F substituting for one Si atom at a depth of 2.6 Å in Si/Ti-terminated Ti5Si3(0001), optimized geometry has F off its nominal site
functional: BEEF-vdW on rescaled rev-vdW-DF2 geometries
remark: the same calculation in rev-vdW-DF2 missed its lab check on pure metals
E_sub (F from HF(g) − ½H2(g), Si to Si(s)): 2.21 eV

Ga substituting for one Ir atom in the first layer of the Ir(111) surface
functional: BEEF-vdW on rescaled rev-vdW-DF2 geometries
remark: the same calculation in rev-vdW-DF2 missed its lab check on pure metals
substitution energy E_sub with GaH3 gas minus 3/2 H2 as the Ga reservoir and solid Ir as the Ir reservoir: -2.56 eV
segregation energy E_seg with respect to the same type of site at a depth of 4.4 Å (negative if this site is favoured): -1.04 eV

one molybdenum atom incorporated on the silicon sublattice in the outermost plane of the silicon-terminated (011) face of PtSi, b < a < c setting, Mo relaxes off-site
functional: r2SCAN+rVV10 on rescaled rev-vdW-DF2 geometries
remark: the same calculation in rev-vdW-DF2 missed its lab check on pure metals
substitution energy of Mo for Si relative to bulk Mo and bulk Si: 3.08 eV
segregation energy E_seg with respect to the same type of site at a depth of 5.1 Å (negative if this site is favoured): -0.25 eV

Mg_Cu in Cu(100) (site depth 1.8 Å)
functional: BEEF-vdW on rescaled rev-vdW-DF2 geometries
remark: the same calculation in rev-vdW-DF2 missed its lab check on pure metals
substitution energy of Mg for Cu relative to bulk Mg and bulk Cu: -0.18 eV
segregation energy E_seg with respect to the same type of site at a depth of 5.4 Å (negative if this site is favoured): -0.01 eV